Computed values

The (100) surface plane of ZnRhV [P4/nmm, No. 129] (ZnRhV termination above ZnRhV) was studied in r2SCAN meta-GGA, where its outer atoms move out from slab middle (V) equals -0.09 Å, its outer atoms move out from slab middle (Rh) equals 0.17 Å and its outer atoms move out from slab middle (Zn) equals -0.06 Å.
The (0001) surface plane of tungsten disulphide [P-6m2, No. 187] (S termination above W, S, S, W, S and S) was studied in r2SCAN+rVV10, where its outer atoms move out from slab middle (S) equals 0.00 Å.
Within r2SCAN meta-GGA, the (10-10) surface plane of GaZn3GdBaO7 [P6_3mc, No. 186] (half a plane of O termination above BaGdZn) is found to have an outer atoms move out from slab middle (O) of -0.25 Å.
Within r2SCAN meta-GGA, the (131) surface plane of Sc6GeTe5 [C2/m, No. 12] (Sc termination above Sc4GeTe5) is found to have an outer atoms move out from slab middle (Sc) of -0.57 Å.
Within r2SCAN meta-GGA, the (110) surface plane of Rh5CrMg2B2 [P4/mbm, No. 127] (half a plane of Cr termination above MgRh2) is found to have an outer atoms move out from slab middle (Cr) of 0.09 Å.
Within r2SCAN+rVV10, the (101) surface plane of CuCa2 [Pnma, No. 62] (Ca termination above Ca and Ca) is found to have an outer atoms move out from slab middle (Ca) of -0.11 Å.
Within r2SCAN meta-GGA, the (111) surface of CrNbN [P4/nmm] (ending in NbN over Cr) is found to have an outer atoms move out from slab middle (Nb) of -0.08 Å and an outer atoms move out from slab middle (N) of 0.09 Å.
Within r2SCAN meta-GGA, the (001) surface plane of PdNiSi2 [P2_1/m, No. 11] (Si termination above Pd) is found to have an outer atoms move out from slab middle (Si) of -0.21 Å.
The (210) surface plane of Al2BaTe4 [P4/nbm, No. 125] (BaTe (out of BaAl2Te2) termination above Te, Al2Te (out of BaAl2Te2) and Te) was studied in r2SCAN+rVV10, where its outer atoms move out from slab middle (Te) equals 0.02 Å and its outer atoms move out from slab middle (Ba) equals -0.56 Å.
The (100) surface plane of NiC6N2H4Br2 [Pmc2_1, No. 26] (half a plane of Br termination above NiC6N2H4) was studied in r2SCAN+rVV10, where its outer atoms move out from slab middle (Br) equals 0.02 Å.
The (110) surface plane of L21 InAu2Sm (InAu2Sm termination above InAu2Sm) was studied in r2SCAN meta-GGA, where its outer atoms move out from slab middle (Sm) equals 0.00 Å, its outer atoms move out from slab middle (Au) equals -0.01 Å and its outer atoms move out from slab middle (In) equals 0.01 Å.
The (100) surface plane of Co3W [Pmmn, No. 59] (Co3W termination above Co3W) was studied in r2SCAN meta-GGA, where its outer atoms move out from slab middle (W) equals -0.15 Å and its outer atoms move out from slab middle (Co) equals 0.01 Å.
The (10-10) surface plane of PbCuPr [P6_3/mmc, No. 194] (half a plane of Pr termination above CuPb) was studied in r2SCAN meta-GGA, where its outer atoms move out from slab middle (Pr) equals -0.33 Å.
The (010) surface plane of molybdic oxide [Pc, No. 7] (O termination above MoO) was studied in r2SCAN meta-GGA, where its outer atoms move out from slab middle (O) equals 0.03 Å.
The (14-50) surface plane of Y6SbO12 [R-3, No. 148] (2 O termination above Y6SbO8) was studied in r2SCAN meta-GGA, where its outer atoms move out from slab middle (O) equals -0.11 Å.
The (001) surface plane of U2SbN2 [I4/mmm, No. 139] (half a plane of Sb termination above U) was studied in r2SCAN meta-GGA, where its outer atoms move out from slab middle (Sb) equals -0.24 Å.
The (10-10) surface of CeZnTl [P63/mmc] (ending in ZnTl over 2 Ce) was studied in r2SCAN meta-GGA, where its outer atoms move out from slab middle (Zn) equals 0.04 Å and its outer atoms move out from slab middle (Tl) equals 0.18 Å.
Within r2SCAN+rVV10, the (100) surface plane of Tl6SCl4 [P4/mnc, No. 128] (half a plane of Tl2S termination above Tl) is found to have an outer atoms move out from slab middle (Tl) of -0.04 Å and an outer atoms move out from slab middle (S) of -0.06 Å.
The (001) surface plane of ScBiS3 [P2_1/m, No. 11] (S termination above Bi) was studied in r2SCAN+rVV10, where its outer atoms move out from slab middle (S) equals -0.05 Å.
The (101) surface plane of PtScSi [Pnma, No. 62] (Sc2PtSi termination above Pt) was studied in r2SCAN meta-GGA, where its outer atoms move out from slab middle (Pt) equals -0.29 Å, its outer atoms move out from slab middle (Si) equals -0.06 Å and its outer atoms move out from slab middle (Sc) equals -0.11 Å.
The (100) surface of TiGeVO6 [P42nm] (ending in 3 O over TiGeV) was studied in r2SCAN+U, where its outer atoms move out from slab middle (O) equals 0.06 Å.
The (100) surface of Nd2BiN [P4/nmm] (ending in Nd2BiN over Nd2BiN) was studied in r2SCAN+rVV10, where its outer atoms move out from slab middle (Bi) equals 0.05 Å and its outer atoms move out from slab middle (N) equals -0.11 Å.
The (210) surface of GeV4S8 [F-43m] (ending in S (out of VS) over S (out of 3 S), V, 2 S (out of 3 S), V (out of VS) and Ge) was studied in r2SCAN meta-GGA, where its outer atoms move out from slab middle (S) equals -0.04 Å.
The (010) surface plane of Ta2MnZn2O8 [C2/c, No. 15] (4 O termination above 2 O) was studied in r2SCAN+U, where its outer atoms move out from slab middle (O) equals 0.05 Å.
The (101) surface plane of Sn6Ru4Y [I-42m, No. 121] (half a plane of YSn termination above Sn) was studied in r2SCAN meta-GGA, where its outer atoms move out from slab middle (Sn) equals -0.07 Å and its outer atoms move out from slab middle (Y) equals -0.53 Å.
The (001) surface plane of GaLiAs2O7 [C2, No. 5] (half a plane of LiGa termination above O) was studied in r2SCAN meta-GGA, where its outer atoms move out from slab middle (Li) equals -0.71 Å and its outer atoms move out from slab middle (Ga) equals -1.74 Å.
The (100) surface plane of In2CuPSe2 [I-4m2, No. 119] (In2CuPSe2 termination above In2CuPSe2) was studied in r2SCAN+rVV10, where its outer atoms move out from slab middle (Se) equals 0.22 Å, its outer atoms move out from slab middle (Cu) equals -0.51 Å and its outer atoms move out from slab middle (P) equals 0.23 Å.
The (111) surface of Zn4(P2S6)3 [C2/m] (ending in half a plane of S over S (out of ZnS), Zn (out of ZnS), PS, half a plane of S and S) was studied in r2SCAN+rVV10, where its outer atoms move out from slab middle (S) equals -0.06 Å.
The (10-11) surface plane of Nb10Si6C [P-31m, No. 162] (Nb termination above NbSi) was studied in r2SCAN meta-GGA, where its outer atoms move out from slab middle (Nb) equals -0.39 Å.
Within r2SCAN meta-GGA, the (110) surface plane of Ca2Ge3O8 [C2/m, No. 12] (O termination above O and CaGe) is found to have an outer atoms move out from slab middle (O) of 0.37 Å.
Within r2SCAN meta-GGA, the (011) surface of γ-TeO2 [P212121] (ending in Te over 2 O) is found to have an outer atoms move out from slab middle (Te) of -0.17 Å.
Within r2SCAN+rVV10, the (130) surface plane of MnK2S2 [Ibam, No. 72] (K termination above half a plane of S and KS) is found to have an outer atoms move out from slab middle (K) of -0.07 Å.